Calculated properties

GGA-PBEsol run on ZrN (P63/mmc) finished: lowest optical phonon at the zone centre (negative if imaginary) = 125.5 cm⁻¹